Compound; Case; Theory; Remark; Result
amorphous indium gallium zinc oxide with an atomic ratio of In:Ga:Zn = 1:1:2; "O atom (of a hydroxyl; neighbours Ga at 1.93 Å (which has 4 O), Zn at 2.06 Å (4 O), Zn at 2.23 Å (5 O); H at 0.995 Å; 0.99 Å from the defect) at an O vacancy holding two H (charge +2; as one H on metal and a hydroxyl; the missing O was bonded to 1 In, 1 Ga and 2 Zn; nearest metals In at 2.0 Å, Zn at 2.2 Å, Zn at 2.4 Å, Ga at 2.6 Å and Zn at 3.5 Å)"; LAK ΔSCF on r2SCAN geometries; "a learned potential made the glass; includes a lasting rearrangement of the glass; without the cell's charged background, about 0.2 eV higher per unit of positive charge"; ΔBE(O 1s) relative to the O mean in the defect-free film 1.92 eV
clean (100) surface of silicon with p(2×2) ordering of buckled dimers; "surface Si atom (bonded to 4 Si, and to Hf of the adsorbate; 1.6 Å below the adsorbate-free surface's top heavy atom) beside reacted HfCl4 (split into Cl2Hf (on Si) and 2 × Cl (on Si)), adsorbed at an areal density of 0.85/nm²"; PBEsol ΔSCF on r2SCAN+rVV10 geometries; "its lab check passed, but had no case like this; other products may be lower"; "Si 2p3/2 XPS binding energy referred to the vacuum level of the surface before adsorption and calibrated to a single measured peak 104.35 eV; Si 2p3/2 CLS relative to the substrate component 0.01 eV"